DFT results

an N vacancy near the interface of SiO2 on Si3N4 (0.7 Å into the amorphous Si3N4 from interface 1, at a site bonded to 3 Si) was studied in HSE06 (remark: one site in one model; a metastable level; the defect moves or rebonds away from this site; this method missed its lab check), where its (+1/0) charge transition level above the VBM of amorphous Si₃N₄ equals 3.44 eV, its E_C − E_t (+1/0, a-Si₃N₄) equals 1.00 eV, its (+1/0) charge transition level above the VBM of amorphous SiO₂ equals 5.86 eV and its E_C − E_t (+1/0, a-SiO₂) equals 1.61 eV.